crystal  space group  system  functional  remark  chlorine adsorption energy ΔE_ads per adatom (referenced to ½ Cl2, negative if favorable, without zero-point correction) [eV]
CoSi  P213  suspended (100)-oriented film, 0.66 nm in thickness,, 12 atomic layers, both faces Co/Si-terminated and cut 0.87 Å above the next Co/Si layer, with 5.2 Cl atoms/nm² adsorbed in an ordered layer on the top face  DFT (r2SCAN)  not checked against measurements; magnetic here, unlike the bulk, perhaps spuriously  -2.01
MoSi2  I4/mmm  suspended (101)-oriented film, 1.19 nm in thickness,, 12 atomic layers, both faces Si-terminated and cut 0.99 Å above the next Mo layer, with 7.4 Cl atoms/nm² adsorbed in an ordered layer on the top face  RPBE on rescaled r2SCAN geometries  not checked against measurements; the adsorbed atoms are so close that they probably repel and overlap  -1.94
TiSi2  Fddd  suspended (010)-oriented film, 1.24 nm in thickness,, with a the shortest axis and c the longest, 18 atomic layers, both faces Si-terminated and cut 0.72 Å above the next Ti layer, with 4.9 Cl atoms/nm² adsorbed in an ordered layer on the top face  PBEsol on rescaled r2SCAN geometries  not checked against measurements  -2.44